Computed values

crystal, symmetry, case, functional, remark, result
AlGaTeS, "P3m1, #156", -, DFT (r2SCAN), signs depend on the cell's orientation, second-order nonlinear coefficient d22 22.2 pm/V; second-order nonlinear coefficient d31 -12.7 pm/V; second-order nonlinear coefficient d33 6.56 pm/V
BaMg3P4O14, "P2_1/c, #14", -, DFT (r2SCAN), -, r.m.s. amplitude of vibration of barium parallel to the a axis at 298 K 0.078 angstrom; root-mean-square displacement of barium atoms along b at 298 K 0.098 angstrom; Ba c-axis RMS displacement at 298 K 0.079 angstrom; r.m.s. amplitude of vibration of magnesium parallel to the a axis at 298 K 0.077 angstrom; root-mean-square displacement of magnesium atoms along b at 298 K 0.082 angstrom; Mg c-axis RMS displacement at 298 K 0.077 angstrom
Cu2ZnSnTeSe3, Cm, electrons, r2SCAN with spin–orbit coupling, "The undoped crystal's own electrons and holes change the coefficient by 10 μV/K or more up to 10¹⁹ per cm³ at 300 K, up to 10¹⁹ at 600 K and up to 10²⁰ at 900 K, and the second set's often at heavier doping and lower temperature too. Those values hang on the overlap, and on giving electrons and holes the same relaxation time. r2SCAN can close a real gap. HSE06 gives these bands a gap of 0.48 eV", Seebeck coefficient α for a doping density of 1e+18/cm³ at 300 K -44 μV/K; Seebeck coefficient α for a doping density of 1e+19/cm³ at 300 K -104 μV/K; Seebeck coefficient α for a doping density of 1e+20/cm³ at 300 K -55 μV/K
KSmTe2, R-3m, -, r2SCAN+rVV10, -, nearest-neighbour bond length d(Sm–Te) 3.15 angstrom; nearest-neighbour bond length d(K–Te) 3.49 angstrom
MoGa2O6, "P4_2/mnm, #136", holes, r2SCAN with spin–orbit coupling, "The undoped crystal's own electrons and holes change the coefficient by 10 μV/K or more up to 10¹⁸ per cm³ at 900 K, and the second set's often at heavier doping and lower temperature too. Those values hang on the gap, and on giving electrons and holes the same relaxation time. r2SCAN usually makes a gap too narrow. HSE06 gives these bands a gap of 2.00 eV", Seebeck coefficient α for a doping density of 1e+18/cm³ at 300 K 566 μV/K; Seebeck coefficient α for a doping density of 1e+19/cm³ at 300 K 368 μV/K; Seebeck coefficient α for a doping density of 1e+20/cm³ at 300 K 182 μV/K; Seebeck coefficient α for a doping density of 1e+21/cm³ at 300 K 48 μV/K
Li9NS3, "Pm-3m, #221", -, DFT (r2SCAN), -, dominant Raman mode frequency 592 cm^-1; percent area of the most intense Raman band 52; Raman scattering efficiency S of the strongest mode 83 ×10⁻⁹ per cm per sr; Raman scattering efficiency dS/dΩ summed over all modes 160 ×10⁻⁹ per cm per sr; average electronic dielectric constant 4.10
AlTi3C4, "Pm-3m, #221", T/K = 300, DFT (r2SCAN), -, median mean free path of heat-carrying phonons 53 nm; median group velocity vg of the heat carriers 5.1 km/s; thermal-conductivity-weighted median phonon lifetime 9.9 ps
Zn5Al2S8, I-4m2, at 600 K, DFT (r2SCAN), -, ω at 50% κph accumulation (100 nm grains) 59 cm^-1; ω at 90% κph accumulation (100 nm grains) 105 cm^-1
LaPdGe2, Cmcm, -, DFT (r2SCAN), -, r.m.s. amplitude of vibration of germanium parallel to the a axis at 298 K 0.108 angstrom; root-mean-square displacement of germanium atoms along b at 298 K 0.084 angstrom; Ge c-axis RMS displacement at 298 K 0.090 angstrom
Sc2Cu2Ge4O13, "P2_1/m, #11", -, DFT (r2SCAN), -, F_vib including zero-point energy at 50 K 74 meV/atom; F_vib including zero-point energy at 100 K 72 meV/atom; F_vib including zero-point energy at 200 K 63 meV/atom; F_vib including zero-point energy at 298 K 47 meV/atom; F_vib including zero-point energy at 600 K -36 meV/atom; F_vib including zero-point energy at 1000 K -200 meV/atom
thortveitite-type Y2Si2O7, -, -, DFT (r2SCAN), -, percent change in lattice parameter a per 1% change in volume 0.20; axial strain εb (%) at a volume strain of 1% 0.47; % change in c per 1% change in cell volume 0.38
ε-SnCu3, "Pmmn, #59", -, PBEsol with spin–orbit coupling, -, ħω_max 28 meV
Zn2HgTe3, "Cc, #9", electrons, r2SCAN with spin–orbit coupling, -, Seebeck coefficient α for a doping density of 1e+18/cm³ at 900 K -319 μV/K; Seebeck coefficient α for a doping density of 1e+19/cm³ at 900 K -159 μV/K; Seebeck coefficient α for a doping density of 1e+20/cm³ at 900 K -115 μV/K
CsCl-type BeTi, -, -, r2SCAN with spin–orbit coupling, "The undoped crystal's own electrons and holes change the coefficient by 10 μV/K or more up to 10²¹ per cm³ at 300 K, up to 10²¹ at 600 K and up to 10²¹ at 900 K, and the second set's often at heavier doping and lower temperature too. Those values hang on the overlap, and on giving electrons and holes the same relaxation time. HSE06 gives these bands no gap", intrinsic S at T = 300 K (DOS scattering model) -12 μV/K; intrinsic S at T = 600 K (DOS scattering model) -13 μV/K; intrinsic S at T = 900 K (DOS scattering model) -8 μV/K
BiTeI, "P3m1, #156", -, r2SCAN+rVV10, -, averaged Bi self-IFC 86 N/m; averaged Te self-IFC 79 N/m; averaged I self-IFC 41 N/m
Pd(AsF6)2, P-1, -, r2SCAN+rVV10 and HSE06, -, ν of the strongest IR band 595 cm^-1; intensity of the strongest infrared line 455 km/mol; total IR intensity 3524 km/mol; maximum polar LO phonon wavenumber 786 cm^-1